BaNb10SiO19 (P63), (0001) slab, half a plane of Ba termination above 3 O, from the bulk band edges; DFT-HSE06; electron affinity χ: 3.8 eV
LuTaO4 (I41/a), (112) slab, O termination above 2 O, from the bulk band edges; DFT-HSE06; electron affinity χ: 2.7 eV
monoclinic Y2O3 (C2/m), (20-1) surface, ending in O over O and 2 Y, from the bulk band edges; DFT-r2SCAN; electron affinity χ: 1.9 eV [expt.: Y2O3 (Ia-3): electron affinity 1.84 eV]
Sr10(PO4)6S (P-3), (01-11) slab, O termination above Sr and O, from the bulk band edges; DFT-HSE06; electron affinity χ: 0.4 eV
CoGeS (P21/c), (010) slab, GeS termination above Co, from the bulk band edges; DFT-r2SCAN; electron affinity χ: 4.8 eV
Ba2NH (R-3m), (10-11) slab, half a plane of H termination above Ba, from the bulk band edges; DFT-HSE06; electron affinity χ: 0.4 eV
AgSc(SO4)2 (C2/m), (110) slab, O termination above S and O, from the bulk band edges; DFT-HSE06; electron affinity χ: 4.6 eV
Ge5Si11 (Cm), (001) surface, ending in half a plane of Ge over Ge and Ge, from the bulk band edges; DFT-HSE06; electron affinity χ: 3.7 eV
CuZnF4 (C2/c), (010) slab, 4 F termination above Zn, from the bulk band edges; DFT-r2SCAN; electron affinity χ: 6.1 eV
Na2ZnB6O11 (C2/c), (20-1) slab, half a plane of B termination above O, from the bulk band edges; DFT-HSE06; electron affinity χ: 1.0 eV
Ge3N4 (P31c), (10-10) surface, ending in Ge over Ge and 2 N, from the bulk band edges; DFT-HSE06; electron affinity χ: 2.8 eV
CaSiP2 (I-42d), (101) slab, half a plane of P termination above Ca, from the bulk band edges; DFT-HSE06; electron affinity χ: 2.4 eV
Zn3MnSe4 (I-42m), (110) slab, Zn2Se2 termination above ZnMnSe2, from the bulk band edges; DFT-r2SCAN; electron affinity χ: 4.0 eV
TiFeRhAl (F-43m), (111) slab, Ti termination above Rh, from the bulk band edges; DFT-HSE06; electron affinity χ: 2.0 eV
Sr2InOsO6 (P21/c), (010) slab, O termination above O, from the bulk band edges; DFT-HSE06; electron affinity χ: 3.3 eV
C12H12HoNaO12 (C2221), (001) surface, ending in 2 H (out of CH2) over O, O, O, C (out of CH2) and H, from the bulk band edges; DFT-HSE06 (remark: 4f levels left out); electron affinity χ: 3.0 eV